Simulation summary

YFe2Ge2 in I4/mmm by r²SCAN (remark: doubtful: it relaxed to a cell whose proportions differ from the given one's by over 8%) → V/N 16.7 Å³ per atom
cesium chlorostannate in I4/mmm, tetragonal, P21/c starting geometry by vdW-DF-cx (remark: doubtful: it includes the strain energy of another functional's geometry) → heat of formation -1.73 eV per atom
Cd₂Al₂SiGeO₈F₂ in C2, monoclinic, [010] axis strained uniaxially by -1.6% by GGA-PBEsol → V/N 10.9 Å³ per atom
carbon diselenide in P4₂/mnm, tetragonal by LDA → electron band mass 1.19 m0